r2SCAN meta-GGA predicts that fluoroperovskite cesium calcium fluoride has an average volume per atom of 18.4 Å3/atom.
BEEF-vdW gives trigonal Mg2Zr3 in P-3m1, #164 a ΔH_f of 0.04 eV atom⁻¹.
GGA-PBE predicts that the (001) surface of tetragonal PdCu4 in P42/m, #84 has a specific surface energy of 1.49 J/m2.
PBEsol gives In2O3: In2O3 with 1 N, 2 O and 1 H added, structure 1d8486 an energy change from the start of -0.13 eV.